formula & case & method & remark & ²⁹Si A-tensor principal component of least magnitude [MHz] & ²⁹Si principal hyperfine coupling constant (intermediate in magnitude) [MHz] & ²⁹Si principal hyperfine coupling constant of largest magnitude [MHz] \\
\hline
3C-silicon carbide & boron–boron defect pair (B_C–B_C), 3C polytype, charge -1, spin 1/2, about C2v symmetry, nucleus: Si with 3 C at 1.89 to 1.90 Å and 1 B at 1.92 Å, 1.92 Å from the atom with the most spin, mean of 4 alike & DFT-HSE06 & the isotropic part lacks core polarization & 13.9 & 14.3 & 15.4 \\
diamond cubic silicon & gold–chromium defect pair (Au_Si–Cr_i), charge 0, spin 3/2, about C3v symmetry, nucleus: Si with 4 Si at 2.36 Å, 6.07 Å from the atom with the most spin, mean of 6 alike & DFT-HSE06 & may be spin-contaminated; sensitive to the k-mesh; the isotropic part lacks core polarization & 5.11 & 5.39 & 8.41 \\